| Crystal | System | Method | Closest O(ads)–Mo(surf) contact [Å] |
|---|---|---|---|
| O adatom on Mo(321) precovered with 2.7 CH₂CHCH₂ per nm² | slab cell with a surface area of 1.11 nm² | rev-vdW-DF2 | 2.00 |